Computed values

Calculations on gallium sesquioxide (Ga₂O₃) (R3̄c, rhombohedral) (corundum prototype, shear system (0001)[11̄00], all other strains free to relax) with DFT-PBEsol (remark: the same calculation in r2SCAN missed its lab check) yield an ideal shear strength (first peak of the true stress) of 9.54 GPa.
Calculations on zinc telluride (ZnTe) (F4̄3m, cubic) ((111)[11̄0] shear loading, all other σij = 0) with HSE06 on r2SCAN geometries (remark: the same calculation in r2SCAN missed its lab check; another distortion may set in much earlier) yield an ideal shear strength (estimated at r2SCAN's peak strain) of 4.23 GPa.
With RPBE, we obtain for PtAl2 (Fm-3m) (fluorite-type structure, in shear on (111) along [11-2], other stresses relaxed) (remark: the same calculation in r2SCAN missed its lab check; in r2SCAN an instability sets in before the peak) an ideal shear strength (first peak of the true stress) of 10.3 GPa.
Calculations on CdSe (P63mc) (wurtzite structure, in shear on (10-10) along [-12-10], other stresses relaxed) with HSE06 on r2SCAN geometries (remark: the same calculation in r2SCAN missed its lab check) yield an ideal shear strength (estimated at r2SCAN's peak strain) of 2.76 GPa.
Calculations on hafnium metal (Hf) (P6₃/mmc, hexagonal) ((0001)[11̄00] shear loading, all other σij = 0) with DFT-PBEsol (remark: the same calculation in r2SCAN missed its lab check) yield an ideal shear strength (first peak of the true stress) of 5.45 GPa.